{"compound": "(2×1) Si(001) with H termination everywhere else", "system": "band of the Si-H stretch of SiH bonded to three Si (one mode per cell) at the reacting site after the step Ge2H6(g) → Ge2H5* + H* (at the two atoms of one dimer (bare Si and bare Si)), cell covering 2.4 square nanometres", "method": "rev-vdW-DF2", "remark": "the product may have lower forms", "average length of the bonds undergoing the stretching vibration [Å]": 1.506}
{"compound": "Pca2₁ ZrO2", "system": "coherent with the (101) plane of the polar phase at +2% biaxial strain, in its own most stable orientation", "method": "PBEsol", "remark": "not checked against measurements", "shortest edge length of the pseudo-cubic unit cell [Å]": 5.078, "intermediate pseudocubic lattice constant [Å]": 5.152, "longest pseudocubic lattice parameter [Å]": 5.265}
{"compound": "amorphous SiO2 with 4.1 OH per nm²", "system": "band of the symmetric Si-C stretch of CH3 bonded to Si (mixed with the symmetric Si-O stretch of O bonded to two Si; motion of the slab's own bonds; one mode per cell) at the reacting site after the step O-H* + SiMe3(OEt) → O-SiMe3* + EtOH, 1.5 nm² cell", "method": "PBEsol", "remark": "not checked against measurements; one small patch, and a learned potential made the glass; the product may have lower forms; less sure, as it couples to atoms that were held", "surface-normal component of the infrared intensity per cell [km/mol]": 5.2}
{"compound": "adsorbate-free GaSb(110)", "system": "reaction Bi (adatom) + Sb (top layer) → Bi (top layer) + Sb (adatom) (incorporation of an adatom), cell cross-section 1.58 nm² parallel to the surface", "method": "r2SCAN+rVV10", "remark": "not checked against measurements", "E_incorp (negative if energetically favourable) [eV]": 0.25}
{"compound": "isolated Fe adatom at the A-type step (square microfacet) of Co(0001)", "method": "RPBE", "remark": "the same calculation in r2SCAN+rVV10 missed its lab check on metal adatoms", "adsorption energy of the adatom attached to the step from the lower terrace, free-atom reference (negative = bound) [eV]": -4.043}
{"compound": "chlorinated α-Al2O3(0001), with 5.1 terminal Cl and 5.1 bridging OH per nm²", "system": "C atom (in C2H5Zn; bonded to 3 H and C) of the adsorbed product of the step O-H* + ZnEt2 → O-ZnEt* + C2H6, adsorbed at an areal density of 0.73/nm²", "method": "r2SCAN+rVV10", "remark": "the product may have lower forms", "internuclear distance of the carbon-hydrogen bond [Å]": 1.09, "interatomic distance between bonded C atoms [Å]": 1.52, "Δz above the uppermost heavy atom of the adsorbate-free surface [Å]": 1.5}
{"compound": "structurally distorted (100)-oriented cubic TaN with a bare surface", "system": "surface Ta atom (bonded to 5 N, and to C of the adsorbate; 0.6 Å below the adsorbate-free surface's top heavy atom; one of 3 alike) beside intact adsorbed hexafluorobutadiene, adsorbed at an areal density of 0.65/nm²", "method": "r2SCAN ΔSCF on r2SCAN+rVV10 geometries", "remark": "its lab check passed, but had no case like this; the thin slab distorts; the surface is metastable, as it has a lower form; the slab is probably too thin, so it may be 0.4 eV off; its calibration, in a metal, may not carry over; at best metastable, as a reacted form is lower", "BE(Ta 4f7/2) relative to the Fermi edge with single-line experimental calibration [eV]": 23.75}
{"compound": "isolated Ta adatom on Rh(111) under 1.5% biaxial tensile strain", "method": "transition-state theory on r2SCAN+rVV10 with PBEsol's prefactor", "remark": "not checked against measurements; the slab's magnetism may be an artefact", "hopping rate per path in the easiest direction at 25 °C [s⁻¹]": 160000, "hopping rate per path in the easiest direction at 100 °C [s⁻¹]": 4.5e+06, "hopping rate per path in the easiest direction at 250 °C [s⁻¹]": 1.9e+08, "hopping rate per path in the easiest direction at 400 °C [s⁻¹]": 1.6e+09}